Be_i in amorphous W4N, relaxed from the largest voids, mean over sites by r²SCAN (remark: a learned potential made the glass) -> magnetic moment of Be (at rest) 0 μB, distance from Be to its nearest atom (at rest) 1.66 Å